Simulation summary

* BaMgMnF7 [P21/c], (10-3) surface, ending in half a plane of BaMgMnF7 over BaMgMnF7 and BaMgMnF7: r2SCAN+U magnetic moment within the atomic spheres of the uppermost Mn atoms 3.18 μB
* TiFePt2 [I4/mmm], (001)-oriented surface, top layer half a layer of Pt, then TiFe: r2SCAN meta-GGA magnetic moment within the atomic spheres of the uppermost Ti atoms 0.50 μB, magnetic moment within the atomic spheres of the uppermost Fe atoms 3.10 μB
* Rb4Fe2O5 [C2/c], (10-1) surface, ending in Rb over half a plane of O and Rb2Fe2O3: r2SCAN+U magnetic moment within the atomic spheres of the uppermost Fe atoms 3.61 μB
* Y3RuO7 [C2221], (011)-oriented surface, top layer O, then 2 O: r2SCAN meta-GGA magnetic moment within the atomic spheres of the uppermost Ru atoms 1.42 μB